First-principles data

Crystal & Symmetry & System & Functional & Result \\
\hline
ZnIrMg & - & (110) surface slab, thickness ≈ 9 Å, Al substituted for the outermost Mg & HSE & density of states within about 0.2 eV of the Fermi level 0.383 states/eV per atom \\
Al$_{3}$La$_{3}$Si & Imm2, No. 44 & - & LDA & density of states within about 0.2 eV of the Fermi level 0.836 states/eV per atom \\
Sn$_{6}$AuPt$_{2}$ & P$\bar{3}$1m, No. 162 & - & r²SCAN & density of states within about 0.2 eV of the Fermi level 0.401 states/eV per atom \\
WTi$_{3}$ & Cmcm, No. 63 & (001) face, film 4.4 angstroms in thickness & HSE & density of states within about 0.2 eV of the Fermi level 1.011 states/eV per atom \\
GaNi$_{2}$La & R$\bar{3}$m, No. 166 & (11$\bar{2}$0) face, film 12.4 angstroms in thickness & r²SCAN+rVV10 & density of states within about 0.2 eV of the Fermi level 0.644 states/eV per atom \\
CoRuMnSi & F$\bar{4}$3m, No. 216 & (110) face, film 4.0 angstroms in thickness & GGA-PBEsol & density of states within about 0.2 eV of the Fermi level 1.146 states/eV per atom; spin polarisation near the Fermi level 31.01 %; largest spin moment on one atom 3.141 μB \\
SnRh$_{2}$ & Pnma, No. 62 & (110) face, film 5.0 angstroms in thickness & r²SCAN & density of states within about 0.2 eV of the Fermi level 1.165 states/eV per atom \\
Ti2TaAl9 & C2/m & (100) surface, 20.5 Å film & HSE & density of states within about 0.2 eV of the Fermi level 0.324 states/eV per atom \\
Fe3B2 & P4/mbm & (101) surface, 7.5 Å film & r²SCAN & density of states within about 0.2 eV of the Fermi level 0.426 states/eV per atom; spin polarisation near the Fermi level -17.36 %; largest spin moment on one atom 2.861 μB \\
VNbC & C2/m, No. 12 & (010) face, film 7.5 angstroms in thickness & r²SCAN & density of states within about 0.2 eV of the Fermi level 0.635 states/eV per atom \\
InSe & - & (001) surface slab, thickness ≈ 9 Å, Al substituted for the outermost In & LDA & density of states within about 0.2 eV of the Fermi level 0.511 states/eV per atom \\
Cu$_{3}$Ag$_{2}$ & - & (101) surface slab, roughly 8 angstroms thick & GGA-PBEsol & density of states within about 0.2 eV of the Fermi level 0.349 states/eV per atom \\